Formula, Symmetry, Method, Energy of formation [eV/atom]
Al2As6Ga5P, "R3m, rhombohedral", r²SCAN, -0.51
Ca2NF, Fd-3m, r²SCAN, -2.26